Computed values

CF$_{2}$ adsorbed on H-terminated Si(100)-(2×1) with one H per dimer atom (associative (non-dissociative) adsorption at 0.85 nm⁻²) was studied in ωB97M-V//r2SCAN+rVV10 (remark: not checked against measurements; at best metastable, as a reacted form is lower in r2SCAN+rVV10), where its adsorption energy (negative if bound) equals -0.22 eV. a metal–ferroelectric–metal stack (P4mm KNbO$_{3}$ (001) film, NiAl (001) electrodes with Ni termination, short-circuited) (ferroelectric thickness 17 cation layers, NbO$_{2}$ terminal planes, CsCl-structure NiAl contacts strained to match the film, ideally abrupt interfaces, one domain, first layer next to the electrode that P points away from) was studied in r2SCAN+rVV10 (remark: not checked against measurements), where its density of states at the Fermi level in cation plane 7 equals 0.029 per eV per cation, its density of states at the Fermi level in cation plane 8 equals 0.00080 per eV per cation, its density of states at the Fermi level in cation plane 9 equals 0.076 per eV per cation, its density of states at the Fermi level in cation plane 10 equals 0.0018 per eV per cation, its density of states at the Fermi level in cation plane 11 equals 0.18 per eV per cation and its density of states at the Fermi level in cation plane 12 equals 0.0032 per eV per cation. Within r2SCAN meta-GGA, a Ga atom (bonded to 4 O; 2.88 Å from the defect) at an O vacancy holding two H (charge 0; as two H on metals; the missing O was bonded to 2 In and 1 Ga; nearest metals Ga at 1.8 Å, In at 2.1 Å, In at 2.4 Å, Ga at 3.4 Å and Zn at 3.5 Å) in amorphous mixed oxide of indium, gallium and zinc in the atomic proportions 3:1:2 (remark: such values missed their lab check; a learned potential made the glass) is found to have a quadrupole coupling C_Q of ⁷¹Ga of 12.8 MHz and a field-gradient asymmetry η of 0.25. The reaction O-H* + HfCp2Me2 → O-Hf(C5H5)Me2* + CpH (HfCp2Me2 = bis(cyclopentadienyl)dimethylhafnium) at a full inhibitor layer of bis(dimethylamino)dimethylsilane (bound by SiMe2(NMe2)2 + H* → SiC4H12N* + C2H7N; 1.7 per nm²), less one molecule per cell, on amorphous HfO$_{2}$ surface bearing 6.7 OH groups per nm² (1.19 nm² supercell) was studied in r2SCAN+rVV10 (remark: not checked against measurements; includes a rearrangement of the surface; one patch of a glass that a learned potential made), where its reaction energy (from the separated reactants to the adsorbed products) equals -0.83 eV.